DFT results

We ran ωB97M-V//ωB97X-D3(BJ) on Ru(C2H4)(CO) → Ru(C2H4) + CO (gas phase) (remark: not checked against measurements; unsure, as CCSD(T) disagrees; a ground state's spin is unsure) and found that its BDE(0 K) is 1.66 eV. We ran ωB97M-V//ωB97X-D3(BJ) on the gas-phase abstraction Ru(cymene)(chd) + H → Ru(cyclo[C(CH(CH2)(CH3))CHCHC(CH3)CHCH])(chd) + H2 (chd: 1,3-cyclohexadiene, cymene: p-cymene) and found that its Eckart tunneling coefficient of the highest-lying transition state at 100 °C is 3.9, its Eckart tunneling coefficient of the highest-lying transition state at 200 °C is 2.2, its Eckart tunneling coefficient of the highest-lying transition state at 300 °C is 1.7 and its Eckart tunneling coefficient of the highest-lying transition state at 400 °C is 1.5.